With r2SCAN, we obtain for SnCdTeSe (P4/mmm) a cell volume per atom of 28 Å3/atom.